Computed values

1. β-YF3-type GdF3, (1 0 0) face, 9.8 Å thick: N12 (remark: doubtful: it includes the strain energy of another functional's geometry) surface energy σ 0.87 J m⁻²
2. Sc-Ag-Ga compound Sc2Ag3Ga2 in Cmmm: HLE17 computed band-gap energy 0.00 eV
3. Co-In-Bi compound CoIn6Bi2 in P-62m: r2SCAN formation energy from the elements 0.08 eV per atom
4. HfZrS2Se2 in P2/m: SCAN+rVV10 computed largest spacing between adjacent energy levels near the Fermi level 0.772 eV, computed HOMO-LUMO gap 0.772 eV